Computed values

GGA-PBEsol run on CaLaAsTe (space group P4/mmm, no. 123) finished: mean atomic volume = 30 Å³/atom